r²SCAN+rVV10 gives Ba2Zn3As2O2 (I4/mmm) a crystallographic density D_x of 6.37 g/cm3, an E_hull (compound itself excluded from the hull) of -5 meV atom⁻¹ and an E_coh per atom of 3.87 eV per atom.
r²SCAN+rVV10 gives Li7YbBi3 (I4mm) a B_0 of 31 GPa.
r²SCAN+rVV10 predicts that KIr3Te6 (R-3) (NM calculation) has an elastic shear modulus of 11.2 GPa and a modulus of elasticity of 29 GPa.
r²SCAN+U+rVV10 predicts that Na2MnCl4 (Pbam) has a crystallographic density D_x of 2.61 g/cm3 and an E_hull (compound itself excluded from the hull) of 3 meV atom⁻¹. When it is measured, the density is 2.54 g/cm³ (Sr2PbO4 type, single crystal, X-ray density).
vdW-DF3-opt2 predicts that Cu2SnBr6 (R-3) has a net magnetic moment μ of 0.0 μB per atom.
r²SCAN gives CsNaFe2O4 (C222_1) a largest atomic magnetic moment of 3.49 μB, a saturation magnetisation μ_0M_s of 0.00 T and an energy gain of the FM state over the most stable alternative spin configuration of -468 meV per magnetic atom.
HSE06 predicts that Mg3ScBN4 (Cmcm) has a calculated energy gap of 1.3 eV.
r²SCAN+rVV10 gives Cs2HgNiCl6 (Fm-3m) an E_hull (compound itself excluded from the hull) of 33 meV atom⁻¹.
HSE06 gives In3Sb2As (I-4m2) a calculated energy gap of 0.2 eV.
vdW-DF-cx gives TlAuSe (Cmcm) a volume per atom of 28 Å^3/atom.
r²SCAN gives NaWN2 (P6_3/mmc) a largest atomic magnetic moment of 0.20 μB, a saturation magnetisation μ_0M_s of 0.00 T, a magnitude of the spin polarisation P at the Fermi energy of 0.0 % and an energy gain of the FM state over the most stable alternative spin configuration of 0.0 meV per magnetic atom.
PBE gives Ni8Ga (I4/mmm) an elastic shear modulus of 84 GPa and a modulus of elasticity of 220 GPa.